Computed values

DFT-r2SCAN run on HgAu2 (space group Cmcm) finished: ΔH_f = 0.06 eV/atom